First-principles data

Crystal  Symmetry  Method  Highest longitudinal-optic (LO) polar mode frequency [cm^-1]
GaS  P-6m2  r2SCAN and r2SCAN+rVV10  359
Zr3Sr2O8  C2/m  r²SCAN  669